At the r²SCAN+rVV10 level, a near-interfacial H_i defect in the a-HfO₂/single-layer WSe₂ heterostructure (0.4 Å inside 1L WSe₂ from interface #2, 1 O neighbours at charge +1, 1 Hf neighbours at charge -1) (remark: one site in one model; shallow levels aren't counted; its depth differs with its charge) shows a stable charge across the gap of monolayer WSe2 of 1 e.